Simulation summary

| formula | system | theory | remark | result |
|---|---|---|---|---|
| hydroxylated α-cristobalite SiO2(101) (single silanols, 4.9 OH/nm²) | Al atom (bonded to 3 O, and to O of the surface) of intact adsorbed Al(OEt)3, coverage 0.61 × 10¹⁴ cm⁻² | PBEsol ΔSCF on r2SCAN+rVV10 geometries | its lab check passed, but had no case like this; its calibration, in a metal, may not carry over | Al 2p3/2 BE (vs. E_vac of the adsorbate-free surface, one-point calibration to experiment) 79.45 eV |
| amorphous HfO2 bearing 6.7 fluorine atoms per square nanometer | Al atom (bonded to 3 C, and to O of the surface) of intact adsorbed AlMe3, coverage 0.84 × 10¹⁴ cm⁻² | HSE06 ΔSCF on r2SCAN+rVV10 geometries | its lab check passed, but had no case like this; one small patch, and a learned potential made the glass; the surface is metastable, as it has a lower form; its calibration, in a metal, may not carry over | Al 2p3/2 BE (vs. E_vac of the adsorbate-free surface, one-point calibration to experiment) 78.23 eV |
| AlN(0001) with 3/4 ML of F (1 ML = one per top-layer Al atom) | surface Al atom (bonded to 3 N, and to Cl of the adsorbate; 1.7 Å below the adsorbate-free surface's top heavy atom) beside intact adsorbed HCl, coverage 1.00 × 10¹⁴ cm⁻² | r2SCAN ΔSCF on r2SCAN+rVV10 geometries | its lab check passed, but had no case like this; the slab has an unscreened polarization field; the slab's own field lowers the top's lines by roughly 0.55 eV against the substrate's; its calibration, in a metal, may not carry over; at best metastable, as a reacted form is lower; a bond of the surface opens | Al 2p3/2 BE (vs. E_vac of the adsorbate-free surface, one-point calibration to experiment) 80.48 eV |
| Si(100)-(2×1), with one Br on each dimer atom | Al atom (in C2H6Al; bonded to 2 C, and to Br of the surface) of reacted AlMe3 (split into C2H6AlBr (with Br from the slab, with no bond to the surface) and CH3 (on Si)), coverage 0.85 per nm² | HSE06 ΔSCF on r2SCAN+rVV10 geometries | its lab check passed, but had no case like this; its calibration, in a metal, may not carry over; other products may be lower | Al 2p3/2 BE (vs. E_vac of the adsorbate-free surface, one-point calibration to experiment) 79.18 eV |
| amorphous Al2O3 surface at a coverage of 7.2 OH per nm² | surface Al atom (bonded to 4 O, and to N of the adsorbate; 1.7 Å below the adsorbate-free surface's top heavy atom) beside intact adsorbed Zr(NEtMe)4, coverage 0.45 × 10¹⁴ cm⁻² | r2SCAN ΔSCF on r2SCAN+rVV10 geometries | its lab check passed, but had no case like this; one small patch, and a learned potential made the glass; the surface is metastable, as it has a lower form; its calibration, in a metal, may not carry over; at best metastable, as a reacted form is lower; a bond of the surface opens | Al 2p3/2 BE (vs. E_vac of the adsorbate-free surface, one-point calibration to experiment) 79.55 eV |
| pristine Al(111) | surface Al atom (bonded to 8 Al, and to O of the adsorbate; level with the adsorbate-free surface's top heavy atom; one of 2 alike) beside reacted dicobalt hexacarbonyl tert-butylacetylene (rearranged), coverage 0.91 × 10¹⁴ cm⁻² | RPBE ΔSCF on r2SCAN+rVV10 geometries | its lab check passed, but had no case like this; other products may be lower | BE(Al 2p3/2) relative to the Fermi edge with single-line experimental calibration 73.11 eV; Al 2p3/2 core-level shift with respect to the substrate line 0.46 eV |